{"formula": "a free-standing (100) film of 8 cation layers cut from anatase (I41/amd) TiO2", "case": "2×1 cell, with 2 × (3 O replaced by 2 N) on each face per 72 Å² cell", "xc": "r2SCAN+rVV10", "remark": "not checked against measurements", "mean bond length of N bound to 3 cations (inside the film) [Å]": 1.92, "mean Bader charge of N bound to 3 cations (inside the film) [e]": -1.42}